DFT results

## tetragonal InAl2N3 [I-4m2, tetragonal]
PET-OMat-S (machine-learned potential) results
average κ_L at 300 K: 83.31 W/m·K
κ_L perpendicular to c at 300 K: 101.6 W/m·K
average lattice thermal conductivity of the isotopically pure crystal at 300 K: 83.81 W/m·K

## MgHfN2 [Pnma]
PET-OMat-S (machine-learned potential) results
average κ_L at 300 K: 21.00 W/m·K
average lattice thermal conductivity of the isotopically pure crystal at 300 K: 21.33 W/m·K

## orthorhombic K2PdSe2 [Immm, orthorhombic]
PET-OMAD-S (machine-learned potential) results
average κ_L at 300 K: 1.952 W/m·K
average lattice thermal conductivity of the isotopically pure crystal at 300 K: 1.971 W/m·K

## orthorhombic In2AlP3 [Cmc21, orthorhombic]
PET-OMAD-S (machine-learned potential) results
average κ_L at 300 K: 24.18 W/m·K
average lattice thermal conductivity of the isotopically pure crystal at 300 K: 24.25 W/m·K

## zinc-blende BeO
PET-OMat-S+D3(BJ) (machine-learned potential) results
average κ_L at 300 K: 342.4 W/m·K
average lattice thermal conductivity of the isotopically pure crystal at 300 K: 350.1 W/m·K
observed: BeO (P63mc): thermal conductivity = 2.1 W/(cm K), or 210 W/(m K) (density 2.8 g/cm3)

## normal spinel MgAl2O4, -1.5% uniaxial strain along [111]
PET-OMat-S (machine-learned potential) results
average κ_L at 300 K: 31.17 W/m·K
κ_L perpendicular to c at 300 K: 30.71 W/m·K
lattice thermal conductivity κ_L along c at 300 K: 32.09 W/m·K
average lattice thermal conductivity of the isotopically pure crystal at 300 K: 31.57 W/m·K
observed: unstrained MgAl2O4 (Fd-3m): thermal conductivity = 15 W/(m K) (ceramic); unstrained MgAl2O4 (spinel, Fd-3m): thermal conductivity = 15.1 W/(m K) (ceramic)

## defect chalcopyrite CdAl2Te4
PET-OMat-S (machine-learned potential) results
average κ_L at 300 K: 3.206 W/m·K
κ_L perpendicular to c at 300 K: 3.082 W/m·K
lattice thermal conductivity κ_L along c at 300 K: 3.455 W/m·K
average lattice thermal conductivity of the isotopically pure crystal at 300 K: 3.258 W/m·K

## monoclinic RhAs2 [P21/c, monoclinic]
PET-OMat-S (machine-learned potential) results
average κ_L at 300 K: 23.66 W/m·K
average lattice thermal conductivity of the isotopically pure crystal at 300 K: 23.66 W/m·K